Compound, Symmetry, Functional, Average interband ε₂ between 800 and 2500 nm
LaCrFeP₂, I4̄m2, r2SCAN meta-GGA, 35
TaCoPd, Cmcm, r2SCAN meta-GGA, 27